* orthorhombic cesium osmiamate (Pnma): r2SCAN meta-GGA electron effective mass m* 3.60 m_0
* rhombohedral Y8SiBi3Te4 (R-3m): r2SCAN+rVV10 ⟨q_Bader⟩(Y) 1.69 e, ⟨q_Bader⟩(Si) -2.26 e, ⟨q_Bader⟩(Bi) -1.77 e, ⟨q_Bader⟩(Te) -1.49 e
* tetragonal Hf2Pt9Sb (P4/mmm): r2SCAN meta-GGA lightness (L*) 80, CIELAB a* -1, color parameter b* -1, chroma C* 2
* cubic Ru2MoGa (Fm-3m): r2SCAN meta-GGA Ru 4d electron count per atom (filled states) 7.3, centre of gravity of the occupied Ru 4d states with respect to the Fermi energy -3.42 eV, Mo 4d electron count per atom (filled states) 5.0, centre of gravity of the occupied Mo 4d states with respect to the Fermi energy -3.75 eV, Ga 4s electron count per atom (filled states) 1.1, centre of gravity of the occupied Ga 4s states with respect to the Fermi energy -7.97 eV